Task: estimate the r²SCAN result for Nb5Sc in Cmmm.
Answer: volume-normalised absorption cross-section of a small spherical particle in water over 400–700 nm 15 μm²/μm³ and volume-normalised absorption cross-section of a small spherical particle in water over 700–1350 nm 3.5 μm²/μm³

Task: estimate the r²SCAN result for Ag3La4Ni2 in P2/m.
Answer: average QTAIM atomic volume of La 23.9 Å3, average QTAIM atomic volume of Ni 18.8 Å3 and average QTAIM atomic volume of Ag 28.7 Å3

Task: estimate the HSE result for Sb8Te9 in R-3m.
Answer: calculated energy gap 0.0 eV

Q: What does r²SCAN give for CaGe2Rh2Sr in P4mm?
A: The distance between the nearest rhodium and germanium atoms is 2.49 angstrom, the distance between the nearest calcium and rhodium atoms is 3.05 angstrom and the distance between the nearest strontium and germanium atoms is 3.19 angstrom.

Q: What does r2SCAN+rVV10 give for Cs2Na2NpTe4 in C2/m?
A: The average QTAIM atomic volume of Cs is 41.6 Å3, the average QTAIM atomic volume of Na is 10.1 Å3, the average QTAIM atomic volume of Np is 23.4 Å3 and the average QTAIM atomic volume of Te is 53.9 Å3.

Task: estimate the r2SCAN+rVV10 result for La6PtAs2 in P-62m.
Answer: total magnetic moment per atom 0.1 μB per atom

Q: What does r²SCAN give for pyrite-type As2Si?
A: The bulk modulus is 90 GPa.

Q: What does r2SCAN+U+rVV10 give for Br4Tl2V in Pbam?
A: The Tl-site Vzz is -6.87 ×10²¹ V/m², the ηQ(Tl) is 0.04, the V-site Vzz is -1.45 ×10²¹ V/m², the ηQ(V) is 0.53, the V NQCC (absolute value) is 1.83 MHz and the V NQR frequency ν_NQR (highest line) is 0.380 MHz.

Task: estimate the r²SCAN result for Hf4IrAg in P4/mmm.
Answer: modulus of rigidity 59.1 GPa, Young's modulus E 156 GPa, ν 0.32, crystal density 14.3 g/cm³, K 142 GPa and universal anisotropy index (5G_V/GR + KV/KR − 6) 0.68

Q: What does r²SCAN give for TlPO4 in Cmcm?
A: The bulk modulus is 75 GPa.

Task: estimate the r2SCAN+rVV10 result for Br9Cs3GeSn2 in P-3m1.
Answer: distance between the nearest germanium and bromine atoms 2.75 angstrom, distance between the nearest tin and bromine atoms 2.88 angstrom and distance between the nearest cesium and bromine atoms 3.99 angstrom

Q: What does r²SCAN give for AgMoSc2 in P4/mmm?
A: The Mo NQCC (absolute value) is 4.13 MHz, the Mo NQR frequency ν_NQR (highest line) is 1.24 MHz, the Ag-site Vzz is -9.56 ×10²¹ V/m² and the ηQ(Ag) is 0.02.

Task: estimate the r²SCAN result for Pt7Si2Sn in I4/mmm.
Answer: Pt 5d orbital occupancy per atom 9.0, centre of gravity of the occupied Pt 5d states with respect to the Fermi energy -3.83 eV, Sn 5s orbital occupancy per atom 1.4, centre of gravity of the occupied Sn 5s states with respect to the Fermi energy -8.42 eV, Sn 5p orbital occupancy per atom 2.6 and centre of gravity of the occupied Sn 5p states with respect to the Fermi energy -5.11 eV

Task: estimate the r2SCAN+U result for CrF6MnSb in C2/c.
Answer: energy above the hull (EAH) 306 meV/atom, crystal density 3.88 g/cm³ and E_form (SOC) -2.398 eV per atom

Task: estimate the r²SCAN result for K4O12PaPu3 in I4/mmm.
Answer: conduction-band effective mass parallel to the ab plane 12 mₑ and electron mass parallel to the c-axis 1.2 mₑ

Q: What does r2SCAN+rVV10 give for Cl6NaPtRb in P312?
A: The formation energy from the elements is -1.4 eV per atom.

Task: estimate the r2SCAN+rVV10 result for C14H12N2O4Pb in P-1.
Answer: bulk modulus 17 GPa

Task: estimate the r²SCAN result for Mg2RhZn6 in P-3m1.
Answer: volume-normalised absorption cross-section of a small spherical particle in water over 400–700 nm 14 μm²/μm³ and volume-normalised absorption cross-section of a small spherical particle in water over 700–1350 nm 2.8 μm²/μm³

Task: estimate the r2SCAN+rVV10 shifted to the HSE06 gap result for C6H14Cl2N8Sn in P21/c.
Answer: n∞ 1.70, electronic dielectric constant 2.90, real refractive index (589 nm) 1.73, Δn (long-wavelength limit) 0.089, birefringence value (Δn) at λ = 589 nm 0.094 and Abbe number 41

Task: estimate the r2SCAN+rVV10 result for Bi3Pd3Sr2 in Immm.
Answer: average QTAIM atomic volume of Sr 20.7 Å3, average QTAIM atomic volume of Pd 25.2 Å3 and average QTAIM atomic volume of Bi 32.0 Å3

Q: What does r²SCAN give for Cu3SiZn2 in P63/mmc?
A: The Zn NQCC (absolute value) is 7.81 MHz, the Zn NQR frequency ν_NQR (highest line) is 2.34 MHz, the Si-site Vzz is -4.42 ×10²¹ V/m² and the ηQ(Si) is 0.00.

Task: estimate the r²SCAN result for full-Heusler AlRu2Ti.
Answer: average QTAIM atomic volume of Ru 20.4 Å3, average QTAIM atomic volume of Ti 8.8 Å3 and average QTAIM atomic volume of Al 5.8 Å3

Q: What does GW (G0W0@r2SCAN) give for α-F3Fe?
A: The calculated minimum direct band gap is 5.55 eV, the bandgap calculated with spin–orbit coupling (SOC) is 5.53 eV, the QP renormalization factor Z_VBM is 0.72 and the QP renormalization factor Z_CBM is 0.65.

Task: estimate the r²SCAN result for AsSi2Ti5 in I4/mcm.
Answer: volume per atom 15 A^3/atom

Q: What does r2SCAN shifted to the HSE06 gap give for BiGaRh2S6 in P21/m?
A: The 589 nm refractive index for polarization 7° off the c-axis is 4.01, the principal refractive index at 589 nm (axis close to the bc-plane normal) is 4.31 and the refractive index at 589 nm for light polarized along b is 4.61.

Q: What does r2SCAN + spin-orbit coupling give for Ga3Ge2MnY3 in P-62m?
A: The MAE density is 0.11 MJ/m³ and the E_MAE is 0.12 meV per magnetic atom.

Q: What does r²SCAN give for AgBaLiS4Si in I-4?
A: The Li-site Vzz is 0.156 ×10²¹ V/m², the ηQ(Li) is 0.00, the Li NQCC (absolute value) is 0.151 MHz, the Li NQR frequency ν_NQR (highest line) is 0.076 MHz, the Ag-site Vzz is 11.7 ×10²¹ V/m² and the ηQ(Ag) is 0.00.

Task: estimate the r2SCAN+rVV10 result for K2Te3Zr in P21/c.
Answer: distance between the nearest zirconium and tellurium atoms 2.84 angstrom and distance between the nearest potassium and tellurium atoms 3.36 angstrom

Q: What does r2SCAN+rVV10 give for Ba3La3Se8Y in R-3m?
A: The CIE 1976 lightness is 41, the a* coordinate in CIELAB color space is 1, the CIELAB b* (+ yellow, − blue) is -12 and the C* (CIELAB color) is 12.

Task: estimate the r2SCAN+U result for Sr2CoHfO6 in Fm-3m.
Answer: distance between the nearest cobalt and oxygen atoms 1.87 angstrom, distance between the nearest hafnium and oxygen atoms 2.05 angstrom and distance between the nearest strontium and oxygen atoms 2.77 angstrom

Q: What does r²SCAN give for Fe2Pt3V3 in Immm?
A: The interband ε2 at 0.5 eV is 68, the interband ε2 at 0.75 eV is 51, the interband ε2 at 1 eV is 35, the interband ε2 at 1.25 eV is 33, the interband ε2 at 1.5 eV is 28 and the interband ε2 at 2 eV is 29.

Q: What does r²SCAN give for GeN2SnTi4 in P-6m2?
A: The modulus of rigidity is 81.5 GPa, the Young's modulus E is 210 GPa, the ν is 0.29, the crystal density is 6.30 g/cm³, the K is 163 GPa and the universal anisotropy index (5G_V/GR + KV/KR − 6) is 0.37.